Computed values

DFT-PBEsol gives wurtzite GaN with Li on 16.7% of the cation sites and Ta on 16.7% of the cation sites (stress-free, one quasi-random Ga32Li8Ta8N48 cell, single domain) (remark: the same calculation in r2SCAN+rVV10 missed its lab check; the gap is narrow, which makes responses unsure) a piezoelectric tensor component d31 of -3.3 pm/V and a piezoelectric tensor component d15 of -3.3 pm/V. DFT-PBEsol gives Pca2₁ ZrO2 with 12.5% Eu on cation sites, compensated by vacancies on 3.12% of O sites (mechanically free, single Zr28Eu4O62 SQS, monodomain, long axis as 1, polarization as 3, sign of P taken from the fluorite reference) (remark: not checked against measurements; a more distorted form of the stress-free polar phase is lower) a piezoelectric tensor component d31 of 1.9 pm/V, a piezoelectric tensor component d32 of -2.8 pm/V, a piezoelectric tensor component d15 of 0.6 pm/V and a piezoelectric tensor component d24 of 13.7 pm/V.